Computed values

At the DFT (r2SCAN) level, HfGe2Si3N8 (space group R-3m) shows a hole eff. mass (directional harmonic avg.) of 0.504 mₑ. According to SCAN+rVV10, NbYO4 (space group Cmmm, #65) has a hole eff. mass (directional harmonic avg.) of 2.210 mₑ.